Simulation summary

Formula  Case  Theory  Remark  Equilibrium charge state at E_F = E_VBM of Si [e]  Stable charge state at the Si CBM [e]
P_Si in the vicinity of the HfO2/Si(001) interface  0.4 Å into the Si from interface 1, the upper (001) face of Si against HfO2  HSE  one site in one model; shallow levels aren't counted; includes a wider rearrangement of the stack  1  -1
gold substituting for silicon with added hydrogen close to the interface between SiO2 and Si(001)  3.6 Å into the Si from interface 1  HSE  one site in one model; shallow levels aren't counted  0.00  -1
phosphorus substituting for silicon with added hydrogen close to the interface between Al2O3 and Si(001)  3.2 Å into the Si from interface 1, the upper (001) face of Si against Al2O3  HSE  one site in one model; shallow levels aren't counted; the passivant doesn't stay bonded at the defect  2  0.00
interstitial H near the interface of Hf0.5Zr0.5O2/SiO2 on Si(001)  1.7 Å into the amorphous SiO2 from interface 2, the first interface of SiO2 with Hf0.5Zr0.5O2, bonded to 1 O at charge +1, bonded to 2 Hf at charge -1  TASK  one site in one model; shallow levels aren't counted; its depth differs with its charge  1  -1